DFT results

| Crystal | Space group | System | Theory | Theoretical band-gap energy [eV] |
|---|---|---|---|---|
| SrAgBiSe3 | P21/m | (010) surface, 8.4 Å film | HISS+SOC | 1.82 |